Calculated properties

PdRu₅Zr₆ [Immm] by PBEsol -> calculated bandgap 0.00 eV
CrMgRbCsH₆ [P3m1] by r2SCANh -> calculated bandgap 1.60 eV
VIr3 [Pm-3m], (311) surface, 3.4 Å film by HSE06 -> calculated bandgap 0.00 eV
L10 RhV, (110) surface plane, 21.0 Å film by r2SCAN+rVV10 -> calculated bandgap 0.00 eV
In₂Cu₃Pd₄ [C2/m] by HISS -> calculated bandgap 0.00 eV
Zr3TiS4Se4 [Cm] by vdW-DF-C09 -> calculated bandgap 0.27 eV
NbTiSb [P4/nmm], (100) surface plane, 8.8 Å film by HSE06 -> calculated bandgap 0.00 eV
In₂SrP₂ [R3̄m], (112̄0) surface plane, 6.1 Å film by r2SCAN+D3(BJ)-ATM (remark: doubtful: the gap is so narrow that the bands may be crossed or inverted) -> calculated bandgap 0.06 eV